Calculated properties

r2SCAN meta-GGA gives Li4ZnAl3 (R3m) a volume per atom of 15.3 Å3/atom.
r²SCAN with the coupling to phonons gives ZrHCl (R-3m) an electronic heat capacity coefficient γ<sub>el</sub> (r2SCAN functional) of 3.28 mJ/(mol K²).
r²SCAN+rVV10 gives Ti<sub>2</sub>AsPo<sub>2</sub> (R-3m) a heat of formation of -0.78 eV atom⁻¹.
r²SCAN+rVV10 with independent particles and r²SCAN+rVV10's gap gives chalcopyrite CdSnP2 (I-42d) an independent-particle electronic dielectric constant of 10.98 and a polarization-dependent absorption edge shift of 0.10 eV. When it is measured, the electronic permittivity is 10 (chalcopyrite).